DFT results

Compound; Case; Functional; Remark; ΔBE(Ru 3d5/2) vs. the substrate peak [eV]; Ru 3d5/2 XPS shift due to initial-state effects, measured from the substrate's own peak [eV]; ΔBE_final(Ru 3d5/2) vs. substrate peak [eV]
clean RuAl(110) surface; "surface Ru atom (bonded to 6 Al and 4 Ru, and to Mo of the adsorbate; 0.2 Å below the adsorbate-free surface's top heavy atom) beside reacted MoF6 (split into F5Mo (on Al and Ru) and F (on Al and Ru)), adsorbed at an areal density of 1.00/nm²"; r2SCAN ΔSCF on r2SCAN+rVV10 geometries; "its lab check passed, but had no case like this; other products may be lower"; 0.84; 0.76; 0.08